Simulation summary

Calculations on SnInPt₂Ca (space group P2₁/m, #11) with r2SCAN meta-GGA yield a shear modulus G of 11.0 GPa, a Young modulus of 31.9 GPa, a negative ratio of transverse to axial strain of 0.45, a theoretical density of 9.78 g/cm^3, a bulk modulus of elasticity of 98.4 GPa and a universal anisotropic index of 2.9.
With r2SCAN+U+rVV10, we obtain for MoAg₃I₂Br₆ (space group C2/m, #12) an absolute value of the spin moment μS at the Mo site (SOC included) of 2.20 μB, an absolute value of the spin moment μS at the I site (SOC included) of 0.15 μB and a net spin magnetisation including spin-orbit coupling of 1.74 μB per formula unit.
Calculations on VFeTe₃ (space group P2₁/m, #11) with r2SCAN+rVV10 yield a number of electrons in occupied 5p states per Te atom of 4.4 and a tellurium 5p band centre (filled states only, Fermi level at zero) of -2.97 eV.
With r2SCAN meta-GGA, we obtain for Np₂CsF₈ (space group C2/m, #12) an absolute value of the spin moment μS at the Np site (SOC included) of 2.94 μB and a net spin magnetisation including spin-orbit coupling of 6.74 μB per formula unit.